Calculated properties

| Formula | Symmetry | System | Functional | Remark | Calculated band gap [eV] | expt. |
|---|---|---|---|---|---|---|
| La2RhPdB2N2 | C2 | - | r2SCAN | - | 0.00 | - |
| CuSn2Te3 | Immm | +1.2% uniaxial strain along [100] | PBEsol | - | 0.00 | - |
| Hg2Cd3Te5 | R3m | - | HSE06 | - | 0.70 | - |
| tetragonal Sc₉Pd₁₁ | I4/m | external pressure of 4 GPa | r2SCAN+rVV10 | - | 0.00 | - |
| CdScAu | P-62m | on the lattice of MgScAu | HSE06 | - | 0.00 | - |
| tetragonal carbon bisulfide | P4₂/mnm | - | PBEsol+D3 | - | 2.60 | - |
| tetragonal Cu₂LaYS₄ | I4̄m2 | - | HSE06 | - | 1.57 | - |
| monoclinic C₈H₂Cl₄O₄ | C2/m | fixed C₈H₂Br₄O₄ cell | HSE06+D3(BJ) | - | 4.61 | - |
| Ag2SnP2 | P-3m1 | - | HSE06 | - | 0.00 | - |
| rhombohedral ordered Sn₀.₅Si₀.₅C₇ | R3m | - | PBEsol | - | 0.00 | - |
| tetragonal Pb₂Lu₂O₅ | P4/mmm | - | LDA | - | 0.49 | - |
| monoclinic BaTa₂Se₂S₄ | Cm | - | r2SCAN | - | 1.31 | - |
| monoclinic SrSe₂ | C2/c | - | HSE06 | doubtful: differences from other cells or methods may come from unequal k-meshes, smearings or other settings | 1.21 | - |
| orthorhombic IrCuAl₂ | Cmme | external pressure of 3 GPa | HSE12s+SOC | - | 0.00 | - |
| cubic Ba₄As₂S | Fd3̄m | - | PBE0 | - | 2.17 | - |
| tetragonal Ag₃CuS₂ | I4₁/a | ε_biax = +1.6% in the (001) plane, all other strains zero | mTASK | - | 1.79 | unstrained Ag3CuS2 (jalpaite, I41/amd): optical gap 1.05 eV (optical reflectance) |
| monoclinic ordered Zr₀.₅Ti₀.₅TaO₄ | P2/m | external pressure of 7.5 GPa | HSE06 | - | 0.00 | - |
| cubic SrMn₇O₁₂ | Im3̄ | - | HSEsol | - | 0.00 | - |
| Cu3In2Bi | Amm2 | - | vdW-DF-C09 | - | 0.00 | - |
| monoclinic CoNi₄Cu₃ | P2/m | ε_biax = -1% in the (001) plane | WC | - | 0.00 | - |
| trigonal HfRuCl₆ | P3̄1m | - | B1WC | - | 3.15 | - |
| orthorhombic Sc₅AsBi₄ | Immm | fixed Sc₅SbBi₄ cell | r2SCAN | - | 0.00 | - |
| monoclinic YIrAgAl₅ | C2/m | -1% [010] uniaxial strain | HSE06 | - | 0.00 | - |
| orthorhombic Fe₂IrZn | Cmmm | UUD spin structure | HSE06 | - | 0.00 | - |